Simulation summary

## KNbMoO6 (Cc)
r²SCAN results
total magnetic moment per atom: 0.00 μ_B/atom

## InSnO3F (Amm2)
r2SCAN+rVV10 results
total magnetic moment per atom: 0.00 μ_B/atom

## Li2PdF6 (P-31m)
r2SCAN+rVV10 results
total magnetic moment per atom: 0.00 μ_B/atom

## Sc2B (R-3m)
LDA results
total magnetic moment per atom: 0.00 μ_B/atom

## Mg5CuAg3 (P-31m)
r²SCAN results
total magnetic moment per atom: 0.00 μ_B/atom

## Ru3Be (Cmcm)
r²SCAN results
total magnetic moment per atom: 0.00 μ_B/atom

## ordered K0.5Li0.5As (C2221)
r2SCAN+rVV10 results
total magnetic moment per atom: 0.00 μ_B/atom

## ordered Ta0.5Nb0.5Cl4 (C2)
r2SCAN+rVV10 results
total magnetic moment per atom: 0.00 μ_B/atom

## HoBi2O4I (P4/mmm)
r²SCAN results
remark: 4f moments left out
total magnetic moment per atom: 0.00 μ_B/atom

## K4PtTe2 (R-3m)
r2SCAN+rVV10 results
total magnetic moment per atom: 0.00 μ_B/atom

## AgSbI4 (C2/m)
HSE06+D3 results
total magnetic moment per atom: 0.00 μ_B/atom

## HfNiGa (P-62m)
r²SCAN results
total magnetic moment per atom: 0.00 μ_B/atom